r2SCAN+rVV10 run on CaAs₂P (No. 2), (100) surface plane finished: IP = 3.4 eV
r2SCAN meta-GGA run on GePN₃ (No. 4), (100) surface plane finished: IP = 7.6 eV
r2SCAN meta-GGA run on BaS₃ (No. 113), (101) surface plane finished: IP = 4.6 eV
r2SCAN meta-GGA run on Ra4Hf3O10 (I4/mmm), (001) surface finished: IP = 3.6 eV
r2SCAN+rVV10 run on chalcopyrite CdSnP2 (I-42d), (110) surface finished: IP = 5.5 eV
r2SCAN meta-GGA run on Mg2FeH6 (Fm-3m), (111) surface, no spin finished: IP = 4.4 eV
r2SCAN+rVV10 run on Ba₂GaSbS₅ (No. 62), (011) surface plane finished: IP = 4.9 eV
r2SCAN meta-GGA run on Ba₃ZnO₄ (No. 167), (0001) surface plane finished: IP = 3.2 eV
r2SCAN meta-GGA run on Sc3TiO6 (R-3), (0001) surface finished: IP = 2.9 eV
r2SCAN meta-GGA run on CuCrZrSe₄ (No. 91), (110) surface plane finished: IP = 5.4 eV
r2SCAN meta-GGA run on anti-bixbyite Mg₃N₂, (111) surface plane finished: IP = 3.5 eV
r2SCAN+rVV10 run on BiIn₂Se₄I (No. 62), (001) surface plane finished: IP = 5.7 eV
r2SCAN meta-GGA run on La₂Co₂O₃Se₂ (No. 139), (105) surface plane finished: IP = 3.9 eV
r2SCAN meta-GGA run on CaBeO2 (P3121), (01-12) surface finished: IP = 5.4 eV
r2SCAN meta-GGA run on CaSiTeO6 (P312), (0001) surface finished: IP = 4.8 eV
r2SCAN meta-GGA run on CoTeO₄ (No. 14), (111̄) surface plane finished: IP = 6.6 eV
r2SCAN+rVV10 run on SrZn(CO₃)₂ (No. 148), (101̄4) surface plane finished: IP = 6.2 eV
r2SCAN+rVV10 run on Ag₂PdP₂O₇ (No. 15), (110) surface plane finished: IP = 7.4 eV
r2SCAN+rVV10 run on InP, (110) surface plane finished: IP = 5.4 eV [lab value: ionisation energy 5.69 eV ((110) face, photothreshold)]
r2SCAN+U run on MgFeGaO₄ (No. 91), (110) surface plane finished: IP = 5.3 eV
r2SCAN+U run on MnGaF₅ (No. 15), (112̄) surface plane finished: IP = 7.3 eV
r2SCAN meta-GGA run on Ca₂MnO₄ (No. 139), (001) surface plane finished: IP = 4.5 eV
r2SCAN meta-GGA run on Cs3Au3As2 (R-3m), (0001) surface finished: IP = 2.1 eV
r2SCAN+rVV10 run on zinc-blende CdSe (No. 216), (110) surface plane finished: IP = 6.0 eV [lab value: CdSe (wurtzite, P63mc): ionisation energy 6.62 eV ((110) face, photothreshold)]
r2SCAN meta-GGA run on zircon-type GdVO₄, (100) surface plane finished: IP = 7.5 eV
r2SCAN+rVV10 run on ordered AlSb₀.₅As₀.₅ (No. 122), (110) surface plane finished: IP = 5.3 eV
r2SCAN meta-GGA run on ordered CdSiAs₀.₅P₁.₅ (No. 5), (301̄) surface plane finished: IP = 5.4 eV
r2SCAN+rVV10 run on YSb₃S₆ (No. 11), (001) surface plane finished: IP = 6.0 eV
r2SCAN+rVV10 run on In₂BiP (No. 122), (110) surface plane finished: IP = 4.8 eV
r2SCAN+rVV10 run on In₂GeI₈ (No. 12), (110) surface plane finished: IP = 6.4 eV
r2SCAN+rVV10 run on SiTeS (C2/m), (001) surface finished: IP = 5.8 eV
r2SCAN+rVV10 run on ZnSnF₆ (No. 148), (011̄2) surface plane finished: IP = 10.3 eV